crystal  symmetry  system  theory  remark  C 1s BE shift referenced to the same crystallographic site in the pristine host [eV]  ΔE$_{B}$(C 1s) relative to the perfect-crystal C site average [eV]
4H-SiC  P63mc  Ge on Si's site next to a vacancy of C, 4H polytype, charge 0, on the C site with 4 Si at 1.89 Å and the Si site with 4 C at 1.89 to 1.90 Å, atom: C with 3 Si at 1.87 to 1.90 Å and 1 Ge at 2.10 Å, 2.1 Å from the defect  PBEsol ΔSCF on r²SCAN geometries  such values missed their lab check  0.15  0.12